First-principles data

Q: What does HISS give for tetragonal B1 Ca1 N1 Pd1(100) surface [P4/nmm] (film thickness 9.3 Å)?
A: The electron affinity is 2.80 eV.

Q: What does DFT-PBEsol give for monoclinic Cd4 S3 Te1(010) surface [Cm] (film thickness 10.6 Å)?
A: The electron affinity is 4.23 eV.

Q: What does rVV10 give for monoclinic aluminium niobate(110) surface [C2/m] (film thickness 3.6 Å)?
A: The electron affinity is 3.52 eV.

Q: What does DFT (LDA) give for the (100) surface of Mg2Cd3Se2Te3 [Imm2] (4.5 Å film)?
A: The electron affinity is 3.66 eV.

Q: What does DFT (r2SCAN) give for hexagonal C2 Sb1 Sc4 Te1(11-20) surface [P-6m2] (film thickness 6.9 Å)?
A: The electron affinity is 3.42 eV.

Task: estimate the r²SCAN+D3(BJ) result for monoclinic Al3 As1 B2 P4(010) surface [Cm] (film thickness 3.6 Å).
Answer: electron affinity 3.84 eV

Q: What does DFT-PBEsol give for rhodium at the cobalt position (Rh_Co) in a sheet of Al1 Cl6 Co1 (substitution level 1/4)?
A: The electron affinity is 5.37 eV.

In experiments on CdS (P63mc), the electron affinity is 4.5 eV (n-type).
Task: estimate the r²SCAN+D3(BJ) result for rhombohedral cadmium(II) sulfide(11-20) surface [R3m] (film thickness 6.2 Å).
Answer: electron affinity 3.89 eV